Calculated properties

crystal & space group & system & theory & result \\
\hline
Ag4Al3 & - & (100) film, about 11 Å thick ({211} on the underlying cubic axes) & HSE06 & work function 4.44 eV \\
BeZnTe$_{2}$(11$\bar{2}$0) surface & P3m1, No. 156 & 4.1 Å slab & HSE06 & computed smallest direct gap 3.726 eV \\